{"formula": "Ba3CaSb2O9", "sg": "P-3m1, trigonal", "xc": "r²SCAN", "principal component of the electric field gradient at the calcium site [×10²¹ V/m²]": -1.39, "electric field gradient asymmetry η at the calcium nucleus": 0.00, "absolute value of eQV_zz/h at the calcium nucleus [MHz]": 1.37, "highest NQR transition frequency for Ca [MHz]": 0.294, "principal component of the electric field gradient at the antimony site [×10²¹ V/m²]": 6.94, "electric field gradient asymmetry η at the antimony nucleus": 0.00}
{"formula": "Pa3Ru2RhGa3", "sg": "P-62m, hexagonal", "xc": "r²SCAN", "principal component of the electric field gradient at the gallium site [×10²¹ V/m²]": -4.80, "electric field gradient asymmetry η at the gallium nucleus": 0.14, "absolute value of eQV_zz/h at the gallium nucleus [MHz]": 19.9, "highest NQR transition frequency for Ga [MHz]": 9.96}
{"formula": "BaCd(SeO3)2", "sg": "Pnma, orthorhombic", "xc": "r²SCAN", "principal component of the electric field gradient at the barium site [×10²¹ V/m²]": -5.85, "electric field gradient asymmetry η at the barium nucleus": 0.63, "absolute value of eQV_zz/h at the barium nucleus [MHz]": 33.4, "highest NQR transition frequency for Ba [MHz]": 17.7, "principal component of the electric field gradient at the cadmium site [×10²¹ V/m²]": 8.18, "electric field gradient asymmetry η at the cadmium nucleus": 0.18}
{"formula": "CaLaAl2", "sg": "Amm2, orthorhombic", "xc": "r²SCAN", "principal component of the electric field gradient at the calcium site [×10²¹ V/m²]": -0.52, "electric field gradient asymmetry η at the calcium nucleus": 0.94, "absolute value of eQV_zz/h at the calcium nucleus [MHz]": 0.514, "highest NQR transition frequency for Ca [MHz]": 0.100, "principal component of the electric field gradient at the lanthanum site [×10²¹ V/m²]": 1.31, "electric field gradient asymmetry η at the lanthanum nucleus": 0.41}
{"formula": "Pb2As3O6Br", "sg": "P21/m, monoclinic", "xc": "r²SCAN", "principal component of the electric field gradient at the bromine site [×10²¹ V/m²]": -5.62, "electric field gradient asymmetry η at the bromine nucleus": 0.09, "absolute value of eQV_zz/h at the bromine nucleus [MHz]": 41.9, "highest NQR transition frequency for Br [MHz]": 21.0}
{"formula": "Rh2ZrSn", "sg": "I4/mmm", "xc": "r²SCAN", "principal component of the electric field gradient at the tin site [×10²¹ V/m²]": 4.18, "electric field gradient asymmetry η at the tin nucleus": 0.00}
{"formula": "CrCoP2", "sg": "Pmn21, orthorhombic", "xc": "r²SCAN", "principal component of the electric field gradient at the chromium site [×10²¹ V/m²]": -2.50, "electric field gradient asymmetry η at the chromium nucleus": 0.69, "absolute value of eQV_zz/h at the chromium nucleus [MHz]": 9.07, "highest NQR transition frequency for Cr [MHz]": 4.88, "principal component of the electric field gradient at the cobalt site [×10²¹ V/m²]": 0.40, "electric field gradient asymmetry η at the cobalt nucleus": 0.72}
{"formula": "RbAg2SbS4", "sg": "P3221, trigonal", "xc": "r2SCAN+rVV10", "principal component of the electric field gradient at the antimony site [×10²¹ V/m²]": 1.05, "electric field gradient asymmetry η at the antimony nucleus": 0.28, "absolute value of eQV_zz/h at the antimony nucleus [MHz]": 13.8, "highest NQR transition frequency for Sb [MHz]": 4.08}